Compound  System  Functional  Remark  Energy of the transition state relative to the neutral passivated site alone and an electron at the conduction edge of 4H-SiC [eV]  Energy of the final state relative to the neutral passivated site alone and an electron at the conduction edge of 4H-SiC [eV]
•Si≡C_3 centre near the polar-face 4H-SiC/SiO2 interface  0.8 Å into the 4H-SiC from interface 1, the Si face, (0001), of 4H-SiC against SiO2, total charge -1, reaction: Si-H → H in one of that atom's back bonds  HSE  one path at one site in one model; the bonds that change differ from those named; this method missed its lab check  3.51  3.12